Computed values

compound; case; method; remark; XPS chemical shift of Ti 2p3/2 from the substrate component [eV]
clean anatase TiO₂(101) surface; "surface Ti atom (bonded to 6 O, and to O of the adsorbate; 1.4 Å below the adsorbate-free surface's top heavy atom) beside adsorbed atomic O, 0.86 nm⁻² coverage"; HSE06 ΔSCF on r²SCAN+rVV10 geometries; less sure for a transition metal in a compound; 0.14